MgPt3 (I4/mmm, no. 139) / r2SCAN meta-GGA / Drude plasma frequency: 4.04 eV / √⟨v_F²⟩: 3.49 ×10⁵ m/s / figure of merit ρ0λ: 12.1 ×10⁻¹⁶ Ω m² / minimum plasma frequency: 2.69 eV / maximum plasma frequency: 4.56 eV / best-axis ρλ: 9.37 ×10⁻¹⁶ Ω m²
GaGe3Ni4Sr2 (P-4m2, no. 115) / r2SCAN meta-GGA / Drude plasma frequency: 4.22 eV / √⟨v_F²⟩: 4.35 ×10⁵ m/s / figure of merit ρ0λ: 12.5 ×10⁻¹⁶ Ω m² / minimum plasma frequency: 3.13 eV / maximum plasma frequency: 4.67 eV / best-axis ρλ: 10.0 ×10⁻¹⁶ Ω m²
BaCu2LiP2 (P-3m1, no. 164) / r2SCAN meta-GGA / Drude plasma frequency: 3.51 eV / √⟨v_F²⟩: 4.52 ×10⁵ m/s / figure of merit ρ0λ: 19.2 ×10⁻¹⁶ Ω m² / minimum plasma frequency: 2.94 eV / maximum plasma frequency: 3.77 eV / best-axis ρλ: 17.3 ×10⁻¹⁶ Ω m²
AlCoLa (Pbcm, no. 57) / r2SCAN meta-GGA / Drude plasma frequency: 2.14 eV / √⟨v_F²⟩: 2.47 ×10⁵ m/s / figure of merit ρ0λ: 28.6 ×10⁻¹⁶ Ω m² / minimum plasma frequency: 1.36 eV / maximum plasma frequency: 2.47 eV / best-axis ρλ: 22.7 ×10⁻¹⁶ Ω m²
SrPtSn2 (Cmcm) / r2SCAN meta-GGA / Drude plasma frequency: 4.36 eV / √⟨v_F²⟩: 6.96 ×10⁵ m/s / figure of merit ρ0λ: 18.9 ×10⁻¹⁶ Ω m² / minimum plasma frequency: 3.35 eV / maximum plasma frequency: 5.03 eV / best-axis ρλ: 14.2 ×10⁻¹⁶ Ω m²
Sr2Zn4Ga3Si (P-4m2) / r2SCAN meta-GGA / Drude plasma frequency: 5.38 eV / √⟨v_F²⟩: 8.09 ×10⁵ m/s / figure of merit ρ0λ: 14.3 ×10⁻¹⁶ Ω m² / minimum plasma frequency: 3.97 eV / maximum plasma frequency: 5.96 eV / best-axis ρλ: 11.6 ×10⁻¹⁶ Ω m²
Pd6B (Fddd) / r2SCAN meta-GGA / Drude plasma frequency: 5.13 eV / √⟨v_F²⟩: 5.12 ×10⁵ m/s / figure of merit ρ0λ: 11.9 ×10⁻¹⁶ Ω m² / minimum plasma frequency: 5.04 eV / maximum plasma frequency: 5.26 eV / best-axis ρλ: 11.9 ×10⁻¹⁶ Ω m²
NaCu2HgCl6 (C2/c) / r2SCAN+U+rVV10 / Drude plasma frequency: 0.53 eV / √⟨v_F²⟩: 1.09 ×10⁵ m/s / figure of merit ρ0λ: 210 ×10⁻¹⁶ Ω m² / minimum plasma frequency: 0.14 eV / maximum plasma frequency: 0.88 eV / best-axis ρλ: 78.7 ×10⁻¹⁶ Ω m²
Ba3In2Si3 (Cmcm, no. 63) / r2SCAN meta-GGA / Drude plasma frequency: 1.37 eV / √⟨v_F²⟩: 3.21 ×10⁵ m/s / figure of merit ρ0λ: 90.2 ×10⁻¹⁶ Ω m² / minimum plasma frequency: 1.15 eV / maximum plasma frequency: 1.63 eV / best-axis ρλ: 64.1 ×10⁻¹⁶ Ω m²
Ba2PtCu (P21/m) / r2SCAN meta-GGA / Drude plasma frequency: 3.22 eV / √⟨v_F²⟩: 4.57 ×10⁵ m/s / figure of merit ρ0λ: 23.0 ×10⁻¹⁶ Ω m² / minimum plasma frequency: 2.71 eV / maximum plasma frequency: 3.66 eV / best-axis ρλ: 19.3 ×10⁻¹⁶ Ω m²
Sc4Rh3Au (P4/mmm) / r2SCAN meta-GGA / Drude plasma frequency: 4.81 eV / √⟨v_F²⟩: 6.35 ×10⁵ m/s / figure of merit ρ0λ: 14.3 ×10⁻¹⁶ Ω m² / minimum plasma frequency: 4.43 eV / maximum plasma frequency: 5.50 eV / best-axis ρλ: 11.5 ×10⁻¹⁶ Ω m²
Ba2PdPt2 (Immm) / r2SCAN meta-GGA / Drude plasma frequency: 1.98 eV / √⟨v_F²⟩: 3.75 ×10⁵ m/s / figure of merit ρ0λ: 54.0 ×10⁻¹⁶ Ω m² / minimum plasma frequency: 1.50 eV / maximum plasma frequency: 2.26 eV / best-axis ρλ: 39.1 ×10⁻¹⁶ Ω m²
Ir2SrY2 (I4/mmm, no. 139) / r2SCAN meta-GGA / Drude plasma frequency: 2.59 eV / √⟨v_F²⟩: 4.46 ×10⁵ m/s / figure of merit ρ0λ: 34.2 ×10⁻¹⁶ Ω m² / minimum plasma frequency: 2.59 eV / maximum plasma frequency: 2.61 eV / best-axis ρλ: 33.0 ×10⁻¹⁶ Ω m²
LaOs2Al2B (P4/mmm) / r2SCAN meta-GGA / Drude plasma frequency: 2.81 eV / √⟨v_F²⟩: 4.11 ×10⁵ m/s / figure of merit ρ0λ: 26.9 ×10⁻¹⁶ Ω m² / minimum plasma frequency: 2.59 eV / maximum plasma frequency: 3.21 eV / best-axis ρλ: 26.4 ×10⁻¹⁶ Ω m²
ScMgHfFe (P4mm) / r2SCAN meta-GGA / Drude plasma frequency: 3.13 eV / √⟨v_F²⟩: 4.07 ×10⁵ m/s / figure of merit ρ0λ: 22.3 ×10⁻¹⁶ Ω m² / minimum plasma frequency: 2.44 eV / maximum plasma frequency: 3.43 eV / best-axis ρλ: 20.3 ×10⁻¹⁶ Ω m²
Ti2TaIr3 (Pmma) / r2SCAN meta-GGA / Drude plasma frequency: 3.91 eV / √⟨v_F²⟩: 3.21 ×10⁵ m/s / figure of merit ρ0λ: 11.7 ×10⁻¹⁶ Ω m² / minimum plasma frequency: 3.22 eV / maximum plasma frequency: 4.80 eV / best-axis ρλ: 8.51 ×10⁻¹⁶ Ω m²
Co4Mn3Sb (I4/mmm, no. 139) / r2SCAN meta-GGA / Drude plasma frequency: 3.01 eV / √⟨v_F²⟩: 3.27 ×10⁵ m/s / figure of merit ρ0λ: 20.7 ×10⁻¹⁶ Ω m² / minimum plasma frequency: 2.81 eV / maximum plasma frequency: 3.38 eV / best-axis ρλ: 19.0 ×10⁻¹⁶ Ω m²
NbPdTi2 (P4/mmm, no. 123) / r2SCAN meta-GGA / Drude plasma frequency: 5.00 eV / √⟨v_F²⟩: 4.09 ×10⁵ m/s / figure of merit ρ0λ: 8.86 ×10⁻¹⁶ Ω m² / minimum plasma frequency: 4.38 eV / maximum plasma frequency: 6.05 eV / best-axis ρλ: 6.52 ×10⁻¹⁶ Ω m²
Al3Ti (I4/mmm, no. 139) / r2SCAN meta-GGA / Drude plasma frequency: 3.34 eV / √⟨v_F²⟩: 4.74 ×10⁵ m/s / figure of merit ρ0λ: 21.4 ×10⁻¹⁶ Ω m² / minimum plasma frequency: 2.26 eV / maximum plasma frequency: 3.77 eV / best-axis ρλ: 17.0 ×10⁻¹⁶ Ω m²
Al2Co7La3 (R-3m, no. 166) / r2SCAN meta-GGA / Drude plasma frequency: 1.84 eV / √⟨v_F²⟩: 1.98 ×10⁵ m/s / figure of merit ρ0λ: 31.0 ×10⁻¹⁶ Ω m² / minimum plasma frequency: 1.74 eV / maximum plasma frequency: 2.04 eV / best-axis ρλ: 26.6 ×10⁻¹⁶ Ω m²
Ti2RhPt (C2/m) / r2SCAN meta-GGA / Drude plasma frequency: 4.79 eV / √⟨v_F²⟩: 4.22 ×10⁵ m/s / figure of merit ρ0λ: 9.72 ×10⁻¹⁶ Ω m² / minimum plasma frequency: 4.48 eV / maximum plasma frequency: 5.29 eV / best-axis ρλ: 8.88 ×10⁻¹⁶ Ω m²
Pd8PtTe2 (C2/m) / r2SCAN meta-GGA / Drude plasma frequency: 3.31 eV / √⟨v_F²⟩: 3.41 ×10⁵ m/s / figure of merit ρ0λ: 16.7 ×10⁻¹⁶ Ω m² / minimum plasma frequency: 2.69 eV / maximum plasma frequency: 3.59 eV / best-axis ρλ: 14.7 ×10⁻¹⁶ Ω m²
BiTe5Y6 (C2/m, no. 12) / r2SCAN+rVV10 / Drude plasma frequency: 4.60 eV / √⟨v_F²⟩: 6.75 ×10⁵ m/s / figure of merit ρ0λ: 16.6 ×10⁻¹⁶ Ω m² / minimum plasma frequency: 4.33 eV / maximum plasma frequency: 4.76 eV / best-axis ρλ: 15.7 ×10⁻¹⁶ Ω m²
InLaNi (Pnma, no. 62) / r2SCAN meta-GGA / Drude plasma frequency: 2.44 eV / √⟨v_F²⟩: 3.67 ×10⁵ m/s / figure of merit ρ0λ: 33.3 ×10⁻¹⁶ Ω m² / minimum plasma frequency: 2.00 eV / maximum plasma frequency: 2.77 eV / best-axis ρλ: 28.4 ×10⁻¹⁶ Ω m²